compound  symmetry  system  functional  remark  result
θ-Al2O3  -  Pd_i, ground-state configuration along the migration path  r²SCAN  a rival form or path lies close; not checked against measurements  lowest principal value of the elastic dipole (positive if it expands the crystal) (charge +2, Fermi level at the valence band top) 2.4 eV; middle principal value of the elastic dipole (positive if it expands the crystal) (charge +2, Fermi level at the valence band top) 20.3 eV; highest principal value of the elastic dipole (positive if it expands the crystal) (charge +2, Fermi level at the valence band top) 35.9 eV
α-quartz SiO2  -  Ga_Si-H_i complex, ground-state structure at each charge state q  DD-r2SCAN  the supercell may bias an open shell's anisotropy; not checked against measurements  lowest principal value of the elastic dipole (positive if it expands the crystal) (charge +1, Fermi level at the valence band top) -1.9 eV; middle principal value of the elastic dipole (positive if it expands the crystal) (charge +1, Fermi level at the valence band top) 2.8 eV; highest principal value of the elastic dipole (positive if it expands the crystal) (charge +1, Fermi level at the valence band top) 4.5 eV
monoclinic HfO2  P21/c  Ca on Hf's site next to Ta on Hf's site, in its lowest form at each charge  DD-r2SCAN  the supercell may bias an open shell's anisotropy; not checked against measurements  lowest principal value of the elastic dipole (positive if it expands the crystal) (charge -2, Fermi level at the valence band top) 5.5 eV; middle principal value of the elastic dipole (positive if it expands the crystal) (charge -2, Fermi level at the valence band top) 6.8 eV; highest principal value of the elastic dipole (positive if it expands the crystal) (charge -2, Fermi level at the valence band top) 16.3 eV
4H-SiC  -  Re_Si, ground-state structure at each charge state q  HSE  not checked against measurements  lowest principal value of the elastic dipole (positive if it expands the crystal) (charge 0) 8.3 eV; middle principal value of the elastic dipole (positive if it expands the crystal) (charge 0) 9.3 eV; highest principal value of the elastic dipole (positive if it expands the crystal) (charge 0) 11.4 eV